Calculated properties

## trigonal CaPt₂O₆ (calcium platinum oxide) (P3̄1m)
r2SCAN meta-GGA results
remark: metallic, and in good metals electrons carry most of the heat
bulk modulus divided by modulus of rigidity: 2.42
longitudinal sound velocity: 4.72 km/s
transverse elastic wave velocity vt: 2.43 km/s
mean sound speed: 2.73 km/s
Debye temperature TD: 346 K
κL,min: 0.97 W/m·K

## cubic Rb₂LiLuF₆ (rubidium lithium lutetium fluoride) (Fm3̄m)
r²SCAN shifted to the HSE06 gap results
threshold energy for direct absorption of 10 per micrometer: 10.71 eV
direct-transition absorption coefficient α(589 nm): 0.00 per μm
photovoltaic efficiency limit of a 0.5 μm film from direct optical transitions: 0.0 %